Relaxed structures from a DFT study of interstitial Mo in MgZnSe2 (P-4m2)

They can include metastable forms and reference structures, such as a clean host or a free molecule. Learned potentials proposed many of the starting structures, and made any amorphous part.

A periodic cell (Mg12MoSe24Zn12, charge +2, net moment 2 μB), relaxed in DD-RSH-CAM:
49
Lattice="-4.0806 -8.1612 -5.8158 4.0806 -8.1612 5.8158 -8.1612 4.0806 5.8158" pbc="T T T"
Zn -6.135 -6.202 -2.939
Zn -2.033 -10.489 -2.772
Zn -2.033 -5.836 -2.812
Se -5.934 -4.087 -1.677
Se -2.081 -8.172 -1.632
Se -6.168 -8.144 -1.467
Se -2.008 -3.905 -1.461
Se -2.079 -12.412 -1.415
Mg -7.859 -4.065 -0.164
Mg -4.129 -8.177 -0.002
Mg -4.057 -4.057 0.022
Se -0.05 -10.181 1.395
Se -0.086 -6.089 1.438
Se 0.061 -14.404 1.477
Se -4.122 -10.201 1.527
Se -4.111 -6.121 1.466
Se -8.24 -6.008 1.503
Mo -10.202 -4.06 1.522
Se -8.213 -2.115 1.483
Se -4.091 -2.007 1.491
Se 0.075 -1.905 1.517
Zn -2.041 -10.136 2.849
Zn -6.107 -6.058 2.908
Zn -2.09 -6.111 2.903
Zn -6.097 -2.074 2.915
Zn -2.077 -1.978 2.922
Zn -6.124 -10.151 2.978
Se 1.804 -8.154 4.191
Se -2.127 -8.151 4.3
Se -6.15 -8.099 4.306
Se -6.091 -4.065 4.324
Se -2.037 -4.047 4.256
Se -6.122 -0.03 4.312
Se -6.114 -12.219 4.536
Mg 3.781 -8.166 5.615
Mg -8.162 -4.041 5.739
Mg -8.143 -8.2 5.822
Mg -4.134 -8.126 5.831
Mg -0.133 -8.118 5.833
Mg -4.036 -4.053 5.82
Mg -8.109 0.066 5.836
Mg -0.082 -4.078 5.853
Mg -4.124 0.002 5.858
Se -4.05 -6.087 7.355
Se -0.041 -6.099 7.369
Se -4.071 -2.036 7.373
Zn -6.178 -6.068 8.59
Zn -6.197 -2.065 8.61
Zn -2.045 -6.13 8.811

A periodic cell (Mg12MoSe24Zn12, charge +1, net moment 1 μB), relaxed in DD-RSH-CAM:
49
Lattice="-4.0806 -8.1612 -5.8158 4.0806 -8.1612 5.8158 -8.1612 4.0806 5.8158" pbc="T T T"
Zn -6.224 -6.107 -2.925
Zn -2.155 -6.1 -2.863
Zn -2.066 -10.154 -2.833
Se -2.071 -12.26 -1.557
Se -6.275 -8.181 -1.496
Se -2.102 -8.123 -1.456
Se -6.165 -4.068 -1.52
Se -2.086 -4.071 -1.463
Mg -0.054 -12.259 -0.006
Mg -4.178 -8.177 -0.013
Mg -0.026 -8.127 0.013
Mg -4.141 -4.077 0.013
Mg -8.212 -4.028 -0.038
Mg -8.16 -7.871 0.198
Se 0.066 -2.015 1.446
Se -0.082 -14.286 1.525
Se -4.103 -10.214 1.463
Se -0.023 -10.201 1.472
Se -4.147 -6.127 1.481
Se -0.073 -6.094 1.509
Se -8.287 -2.024 1.51
Se -4.108 -2.002 1.489
Se -8.147 -5.908 1.667
Zn -6.15 -10.201 2.812
Zn -6.301 -2.014 2.824
Zn -1.926 -2.049 2.766
Zn -2.064 -10.199 2.871
Zn 1.962 -10.217 2.934
Zn -2.131 -6.123 2.883
Zn -6.064 -6.076 2.999
Se -6.168 -12.214 4.263
Se -6.183 -8.188 4.276
Se -2.085 -8.161 4.283
Se 2.015 -8.127 4.251
Se -2.165 -4.052 4.309
Mo -4.116 -2.026 4.279
Se -6.04 -4.026 4.416
Se -6.021 -0.016 4.401
Mg -4.131 -8.186 5.771
Mg -0.029 -8.124 5.765
Mg 4.039 -8.113 5.774
Mg -0.047 -4.061 5.751
Mg -8.167 -0.015 5.795
Mg -4.06 -4.338 5.981
Se -4.112 -2.031 7.111
Se -0.053 -6.097 7.267
Se -4.089 -6.296 7.461
Zn -6.152 -2.029 8.622
Zn -1.989 -6.148 8.769

A periodic cell (Mg12MoSe24Zn12), relaxed in DD-RSH-CAM:
49
Lattice="-4.0806 -8.1612 -5.8158 4.0806 -8.1612 5.8158 -8.1612 4.0806 5.8158" pbc="T T T"
Zn -6.1 -6.206 -2.963
Zn -2.025 -10.312 -2.806
Zn -2.048 -6.035 -2.813
Se -5.994 -4.106 -1.638
Se -2.048 -12.318 -1.477
Se -6.146 -8.165 -1.475
Se -2.072 -8.18 -1.461
Se -2.018 -4.018 -1.505
Mg -7.954 -4.082 -0.115
Mg -4.107 -8.168 0.023
Mg -8.175 -8.117 0.049
Mg -4.063 -4.081 0.004
Se -0.004 -14.414 1.437
Se -0.014 -10.224 1.422
Se -4.118 -10.21 1.539
Se -4.089 -6.113 1.515
Se -0.026 -6.09 1.462
Se -8.137 -6.022 1.49
Mo -10.197 -4.09 1.544
Se -8.148 -2.134 1.476
Se -4.073 -2.036 1.501
Se 0.008 -1.953 1.469
Zn -2.024 -10.177 2.858
Zn -6.123 -6.071 2.925
Zn -2.043 -6.104 2.906
Zn -6.123 -2.076 2.891
Zn -2.018 -1.996 2.89
Zn -6.118 -10.211 3.009
Se 1.901 -8.176 4.189
Se -2.072 -8.158 4.292
Se -6.11 -8.132 4.325
Se -6.089 -4.063 4.349
Se -2.03 -4.054 4.293
Se -6.101 -0.027 4.319
Se -6.104 -12.245 4.467
Mg 3.897 -8.193 5.665
Mg -8.142 -8.244 5.819
Mg -4.083 -8.204 5.846
Mg -0.051 -8.156 5.818
Mg -8.168 -4.064 5.783
Mg -4.037 -4.068 5.84
Mg -0.022 -4.079 5.838
Mg -8.131 0.063 5.816
Se -4.034 -6.129 7.333
Se -0.029 -6.124 7.339
Se -4.045 -2.025 7.353
Zn -6.142 -6.132 8.62
Zn -6.147 -2.042 8.647
Zn -2.03 -6.111 8.813

A periodic cell (Mg12MoSe24Zn12, charge -2, net moment 2 μB), relaxed in DD-RSH-CAM:
49
Lattice="-4.0806 -8.1612 -5.8158 4.0806 -8.1612 5.8158 -8.1612 4.0806 5.8158" pbc="T T T"
Mg -4.109 -8.182 -5.694
Zn -2.08 -10.286 -2.942
Zn -2.054 -6.182 -2.831
Se -6.251 -7.999 -1.668
Se -2.088 -12.296 -1.566
Se -2.089 -8.304 -1.417
Se -2.05 -4.164 -1.38
Se -6.138 -4.047 -1.258
Mg -4.31 -8.111 -0.143
Mg 0 -12.416 0.065
Mg -8.19 -4.117 0.104
Mg -4.1 -4.115 0.128
Mg -0.003 -4.145 0.102
Mo -1.991 -10.508 0.568
Se 0.564 -10.243 1.225
Se -4.504 -10.139 1.239
Se -8.185 -6.209 1.531
Se -4.118 -6.205 1.541
Se -0.073 -6.206 1.562
Se -8.182 -2.063 1.605
Se -4.055 -2.053 1.569
Se -0.078 -2.096 1.562
Se 0.015 -14.382 1.654
Zn -2.025 -12.672 2.049
Zn -6.155 -6.2 2.948
Zn 1.973 -6.235 2.937
Zn -6.091 -2.047 2.932
Zn -6.193 -10.327 2.954
Zn -2.118 -6.198 2.966
Zn 2.104 -10.267 3.074
Zn -2.028 -10.13 3.064
Zn -2.079 -1.991 3.101
Se -6.144 -8.273 4.305
Se -6.119 -4.103 4.277
Se -2.109 -4.148 4.32
Se -6.155 -12.313 4.414
Se 2.002 -8.2 4.432
Se -6.133 -0.067 4.418
Se -2.09 -8.112 4.502
Mg -8.143 -4.118 5.823
Mg -3.986 -0.102 5.814
Mg -4.187 -8.173 5.923
Mg -4.125 -4.18 5.867
Mg -0.064 -4.171 5.856
Mg -0.028 -8.126 5.967
Se 0.01 -6.123 7.438
Se -4.173 -2.132 7.359
Se -4.028 -6.161 7.458
Zn -1.973 -6.191 8.808

A periodic cell (Mg12MoSe24Zn12, charge +6), relaxed in DD-RSH-CAM with forces of up to 0.12 eV/Å left:
49
Lattice="-4.0806 -8.1612 -5.8158 4.0806 -8.1612 5.8158 -8.1612 4.0806 5.8158" pbc="T T T"
Zn -2.052 -10.217 -2.918
Zn -6.578 -6.18 -2.634
Zn -2.005 -6.132 -2.477
Se -2.132 -12.249 -1.571
Se -6.105 -8.23 -1.564
Se -5.983 -4.108 -1.586
Se -2.053 -8.244 -1.486
Se -1.991 -4.018 -1.485
Mg -0.237 -0.315 -0.059
Mg -8.066 -8.162 0.017
Mg -4.119 -8.149 -0.02
Mg -7.837 -4.29 0.017
Mg -4.005 -4.151 0.036
Mg -0.351 -12.025 0.054
Mg -0.067 -8.137 0.076
Mg 0.013 -4.131 0.056
Se -8.311 -1.958 1.335
Se 0.207 -14.346 1.382
Se -4.107 -2.055 1.441
Se -3.998 -10.199 1.477
Se -4.034 -6.177 1.53
Se -0.021 -6.127 1.523
Se 0.016 -2.109 1.55
Se -0.014 -10.162 1.57
Se -8.129 -6.167 1.581
Zn -6.117 -10.203 2.455
Zn -6.04 -5.649 2.641
Zn -2.072 -2.102 2.839
Zn -2.041 -10.165 2.946
Zn 1.984 -10.194 2.925
Zn -1.999 -6.075 2.927
Zn 1.959 -6.119 2.908
Zn -5.569 -2.05 3.302
Se 1.983 -8.151 4.247
Se -2.008 -8.143 4.278
Se -2.125 -4.062 4.283
Se -6.058 -12.065 4.448
Se -6.218 -8.339 4.439
Se -6.168 -4.08 4.413
Se -6.085 0.022 4.389
Mg -3.925 -7.763 5.708
Mg -0.092 -4.015 5.716
Mo -6.11 -10.197 5.815
Mg 0.005 -8.168 5.789
Mg -4.063 -4.052 5.84
Se 0.002 -6.068 7.228
Se -4.173 -2.019 7.332
Se -4.097 -6.023 7.428
Zn -1.998 -6.616 8.389

A periodic cell (Mg12MoSe24Zn12, charge +1, net moment 3 μB), relaxed in DD-RSH-CAM with forces of up to 0.10 eV/Å left:
49
Lattice="-4.0806 -8.1612 -5.8158 4.0806 -8.1612 5.8158 -8.1612 4.0806 5.8158" pbc="T T T"
Zn -6.261 -6.126 -2.95
Zn -2.162 -6.134 -2.883
Zn -1.99 -10.172 -2.818
Se -6.307 -8.256 -1.58
Se -6.161 -4.087 -1.556
Se -2.13 -12.208 -1.451
Se -2.021 -4.102 -1.512
Se -2.092 -8.135 -1.45
Mg -4.101 -4.128 -0.089
Mg -4.207 -8.198 -0.042
Mg -0.022 -8.11 0.043
Mg -8.165 -4.111 -0.029
Mg -0.079 -12.237 0.052
Mg -8.164 -8.064 0.239
Se -4.015 -2.041 1.323
Se -4.15 -6.135 1.445
Se -8.347 -2.04 1.419
Se 0.199 -2.047 1.387
Se -0.1 -14.302 1.533
Se -4.157 -10.178 1.513
Se -0.027 -10.175 1.512
Se -0.043 -6.084 1.559
Se -8.104 -6.008 1.636
Zn -1.813 -2.049 2.618
Zn -6.413 -2.047 2.746
Zn -2.087 -10.184 2.874
Zn 1.987 -10.209 2.936
Zn -2.147 -6.103 2.866
Zn -6.121 -10.164 3
Zn -6.05 -6.091 2.993
Zn 1.984 -6.084 2.977
Mo -4.2 -2.036 3.992
Se -2.24 -3.977 4.246
Se -6.124 -12.243 4.318
Se 2.023 -8.156 4.303
Se -2.108 -8.134 4.272
Se -6.185 -8.12 4.374
Se -6.047 -4.039 4.414
Se -6.001 -0.014 4.362
Mg -0.046 -8.11 5.73
Mg -8.176 -12.198 5.779
Mg -4.114 -8.114 5.798
Mg -0.148 -4.004 5.782
Mg -8.125 -0.064 5.774
Mg -4.103 -4.128 6.075
Se -0.087 -6.085 7.239
Se -4.077 -6.202 7.439
Se -4.102 -2.005 7.459
Zn -2.001 -6.121 8.763

A periodic cell (Mg12MoSe24Zn12, charge -1, net moment 1 μB), relaxed in DD-RSH-CAM:
49
Lattice="-4.0806 -8.1612 -5.8158 4.0806 -8.1612 5.8158 -8.1612 4.0806 5.8158" pbc="T T T"
Mg -4.115 -8.181 -5.696
Zn -2.071 -10.269 -2.949
Zn -2.065 -6.173 -2.82
Se -6.249 -8.007 -1.664
Se -2.067 -12.257 -1.504
Se -2.072 -8.305 -1.393
Se -2.056 -4.148 -1.394
Se -6.144 -4.114 -1.257
Mg -4.318 -8.119 -0.142
Mg -8.207 -4.117 0.108
Mg -4.091 -4.118 0.129
Mg -0.005 -4.118 0.09
Mo -2.022 -10.524 0.621
Se -4.47 -10.186 1.264
Se 0.427 -10.209 1.295
Se -8.181 -6.203 1.538
Se -4.115 -6.218 1.529
Se -0.045 -6.169 1.571
Se -8.194 -2.067 1.608
Se -4.068 -2.058 1.564
Se -0.07 -2.085 1.57
Se -0.009 -14.367 1.655
Zn -2.048 -12.765 2.066
Zn -6.146 -6.178 2.935
Zn -2.113 -6.212 2.94
Zn -6.101 -2.036 2.931
Zn -6.211 -10.305 2.981
Zn 1.993 -6.21 2.953
Zn 2.124 -10.258 3.066
Zn -2.048 -10.233 3.134
Zn -2.084 -1.983 3.079
Se -6.099 -8.244 4.308
Se -2.132 -4.154 4.283
Se -6.092 -4.097 4.278
Se -6.161 -12.3 4.409
Se -2.058 -8.155 4.447
Se 2.014 -8.194 4.413
Se -6.143 -0.05 4.401
Mg -0.139 -4.23 5.819
Mg -8.095 -4.047 5.8
Mg -4.005 -0.077 5.799
Mg -8.085 -8.348 5.874
Mg -4.126 -8.194 5.909
Mg -0.013 -8.154 5.945
Mg -4.108 -4.147 5.87
Se -4.046 -6.159 7.42
Se -0.001 -6.141 7.422
Se -4.158 -2.097 7.366
Zn -1.999 -6.175 8.804

A periodic cell (Mg12MoSe24Zn12, charge -1, net moment 3 μB), relaxed in DD-RSH-CAM:
49
Lattice="-4.0806 -8.1612 -5.8158 4.0806 -8.1612 5.8158 -8.1612 4.0806 5.8158" pbc="T T T"
Mg -4.115 -8.181 -5.69
Zn -2.073 -10.277 -2.905
Zn -2.075 -6.164 -2.817
Se -6.26 -7.996 -1.679
Se -2.074 -12.295 -1.497
Se -2.072 -8.288 -1.381
Se -2.05 -4.14 -1.39
Se -6.146 -4.124 -1.218
Mg -4.341 -8.145 -0.155
Mg -8.218 -4.125 0.127
Mg -4.079 -4.134 0.139
Mg 0 -4.12 0.095
Mo -2.024 -10.44 0.731
Se -4.528 -10.268 1.183
Se 0.479 -10.268 1.23
Se -4.12 -6.251 1.516
Se -0.013 -14.342 1.638
Se -8.193 -6.212 1.558
Se -0.052 -6.191 1.558
Se -8.202 -2.068 1.615
Se -4.07 -2.057 1.553
Se -0.057 -2.086 1.584
Zn -2.041 -12.755 2.12
Zn -6.143 -6.179 2.929
Zn -2.12 -6.236 2.925
Zn 1.986 -6.211 2.938
Zn -6.099 -2.023 2.922
Zn -6.207 -10.313 2.962
Zn 2.116 -10.254 3.061
Zn -2.09 -1.973 3.065
Zn -2.05 -10.181 3.235
Se -2.158 -4.161 4.229
Se -6.077 -8.259 4.279
Se -6.074 -4.09 4.261
Se -6.163 -12.291 4.412
Se 2.019 -8.195 4.407
Se -6.142 -0.039 4.393
Se -2.056 -8.09 4.53
Mg -0.157 -4.264 5.736
Mg -8.09 -8.362 5.805
Mg -8.064 -4.058 5.782
Mg -4.008 -0.074 5.798
Mg -4.146 -8.178 5.938
Mg -4.094 -4.148 5.864
Mg 0.015 -8.136 5.965
Se -4.036 -6.14 7.441
Se 0.023 -6.106 7.42
Se -4.166 -2.098 7.361
Zn -1.979 -6.16 8.802

A periodic cell (Mg12MoSe24Zn12, charge +2, net moment 2 μB), relaxed in HSE06:
49
Lattice="-4.0806 -8.1612 -5.8158 4.0806 -8.1612 5.8158 -8.1612 4.0806 5.8158" pbc="T T T"
Zn -6.195 -6.062 -2.916
Zn -2.01 -10.143 -2.811
Zn -2.161 -6.069 -2.825
Se -2.047 -12.253 -1.566
Se -6.255 -8.206 -1.52
Se -2.072 -8.108 -1.463
Se -6.125 -4.05 -1.5
Se -2.066 -4.049 -1.44
Mg -8.2 -4.015 -0.06
Mg -4.087 -12.197 -0.047
Mg -0.041 -12.247 0.016
Mg -4.139 -8.185 0.001
Mg -0.012 -8.117 0.037
Mg -4.113 -4.083 0.051
Mg -8.153 -7.849 0.208
Se 0.16 -2.01 1.423
Se -4.067 -10.204 1.503
Se 0.009 -10.182 1.506
Se -4.108 -6.136 1.515
Se -0.053 -6.087 1.546
Se -8.324 -2.015 1.515
Se -0.066 -14.28 1.565
Se -4.066 -2.004 1.626
Se -8.116 -5.882 1.668
Zn -6.112 -10.197 2.818
Zn -6.39 -2.038 2.842
Zn -1.76 -2.035 2.777
Zn -2.024 -10.183 2.899
Zn -2.103 -6.147 2.906
Zn 1.976 -10.206 2.96
Zn -6.05 -6.124 2.962
Se -6.157 -12.202 4.242
Se -6.179 -8.191 4.262
Se -2.047 -8.156 4.316
Se 2.031 -8.123 4.266
Se -2.156 -4.008 4.287
Mo -4.098 -2.027 4.279
Se -5.991 -0.036 4.347
Se -6.021 -4.025 4.366
Mg -8.174 -12.161 5.782
Mg -4.126 -8.177 5.765
Mg 0.007 -8.105 5.813
Mg -8.138 -0.032 5.797
Mg -4.068 -4.368 5.994
Se -4.095 -2.035 7.102
Se -0.027 -6.07 7.304
Se -4.078 -6.306 7.489
Zn -6.158 -2.031 8.66
Zn -1.974 -6.105 8.75

A periodic cell (Mg12MoSe24Zn12, charge +2, net moment 2 μB), relaxed in DD-RSH-CAM:
49
Lattice="-4.0806 -8.1612 -5.8158 4.0806 -8.1612 5.8158 -8.1612 4.0806 5.8158" pbc="T T T"
Zn -6.195 -6.064 -2.907
Zn -2.01 -10.144 -2.815
Zn -2.167 -6.067 -2.829
Se -2.048 -12.251 -1.55
Se -6.245 -8.22 -1.505
Se -2.07 -8.107 -1.454
Se -6.119 -4.047 -1.484
Se -2.068 -4.048 -1.426
Mg -8.201 -4.017 -0.072
Mg -0.04 -12.248 0.013
Mg -4.133 -8.186 0.001
Mg -0.013 -8.116 0.036
Mg -4.109 -4.083 0.061
Mg -8.149 -7.85 0.201
Se 0.171 -2.016 1.393
Se -0.071 -14.279 1.548
Se -4.064 -10.208 1.487
Se 0.008 -10.184 1.49
Se -4.107 -6.14 1.505
Se -0.049 -6.089 1.535
Se -8.342 -2.017 1.484
Se -8.117 -5.88 1.646
Se -4.074 -2.012 1.637
Zn -6.108 -10.195 2.819
Zn -6.402 -2.042 2.817
Zn -1.749 -2.038 2.767
Zn -2.024 -10.179 2.898
Zn -2.098 -6.146 2.91
Zn 1.977 -10.207 2.958
Zn -6.052 -6.111 2.963
Se -6.158 -12.212 4.246
Se -6.181 -8.185 4.269
Se -2.041 -8.155 4.335
Se 2.027 -8.129 4.284
Se -2.149 -4.003 4.3
Mo -4.088 -2.031 4.306
Se -5.99 -0.06 4.349
Se -6.025 -4.006 4.372
Mg -8.171 -12.162 5.776
Mg -4.129 -8.179 5.756
Mg 0.008 -8.119 5.826
Mg -0.007 -4.042 5.771
Mg -8.134 -0.041 5.791
Mg -4.066 -4.365 5.988
Se -4.093 -2.033 7.096
Se -0.024 -6.075 7.29
Se -4.079 -6.307 7.465
Zn -1.974 -6.121 8.745
Zn -6.157 -2.033 8.668

A periodic cell (Mg12MoSe24Zn12, charge +1, net moment 1 μB), relaxed in r2SCAN+rVV10:
49
Lattice="-4.0806 -8.1612 -5.8158 4.0806 -8.1612 5.8158 -8.1612 4.0806 5.8158" pbc="T T T"
Zn -6.111 -6.18 -2.952
Zn -2.02 -10.3 -2.777
Zn -2.057 -5.953 -2.809
Se -5.928 -4.073 -1.683
Se -2.072 -12.293 -1.497
Se -6.156 -8.115 -1.476
Se -2.015 -3.972 -1.527
Se -2.099 -8.155 -1.447
Mg -7.866 -4.073 -0.155
Mg -0.005 -12.257 -0.002
Mg -4.121 -12.193 0.038
Mg -8.202 -8.131 0.036
Mg -4.039 -4.043 0.017
Mg -4.151 -8.136 0.076
Se -0.003 -14.381 1.443
Se -0.027 -10.178 1.449
Se -4.098 -6.065 1.542
Se -8.172 -5.998 1.493
Se -0.064 -6.04 1.484
Se -8.161 -2.109 1.461
Se -4.074 -1.993 1.516
Se 0.02 -1.903 1.501
Se -4.126 -10.186 1.595
Mo -10.206 -4.035 1.585
Zn -2.021 -10.123 2.873
Zn -2.061 -6.066 2.927
Zn -6.124 -6.038 2.926
Zn -6.117 -2.076 2.874
Zn -2.053 -1.946 2.929
Zn -6.136 -10.156 3.022
Se 1.828 -8.127 4.154
Se -6.144 -8.08 4.311
Se -2.088 -8.118 4.285
Se -6.104 -4.04 4.324
Se -2.031 -4.01 4.274
Se -6.112 -0.021 4.278
Se -6.112 -12.205 4.527
Mg 3.797 -8.158 5.633
Mg -4.109 -8.124 5.838
Mg -0.095 -8.096 5.847
Mg -8.157 -4.02 5.803
Mg -4.043 -4.032 5.835
Mg -8.121 0.09 5.808
Se -4.039 -6.08 7.376
Se -0.036 -6.066 7.392
Se -4.062 -2.008 7.396
Zn -6.153 -6.079 8.619
Zn -6.177 -1.994 8.625
Zn -2.034 -6.093 8.837
